Calculations on a Ge dangling bond bonded to two Si atoms and one Ge atom near the interface between SiO₂ and fully relaxed Si₀.₂₅Ge₀.₇₅(001) (0.9 Å into the Si0.25Ge0.75 from interface 1, total charge 0, reaction: Ge• + HF → Ge-F + H) with r2SCAN + harmonic transition-state theory (remark: one path at one site in one model; the released atom ends up bonded, not free; an end point may not be fully relaxed; the products have a lower arrangement; only H's modes are counted; no tunnelling; not checked against measurements) yield a kinetic isotope effect on the reverse rate, hydrogen over deuterium (at 125 °C) of 2.6 and a kinetic isotope effect on the reverse rate, hydrogen over deuterium (at 400 °C) of 1.8.